{"formula": "Ba₇Hf₄O₁₅", "sg": "I4/mmm", "xc": "r2SCAN+rVV10", "total magnetic moment per atom [μ_B/atom]": 0.00}
{"formula": "Tl4SrTeSe2", "sg": "I4/mcm", "xc": "r2SCAN+rVV10", "total magnetic moment per atom [μ_B/atom]": 0.00}
{"formula": "chalcopyrite In₀.₅Ga₀.₅As", "xc": "r2SCANh", "total magnetic moment per atom [μ_B/atom]": 0.00}
{"formula": "TaTe₂", "sg": "C2/m", "xc": "rev-vdW-DF2", "total magnetic moment per atom [μ_B/atom]": 0.00}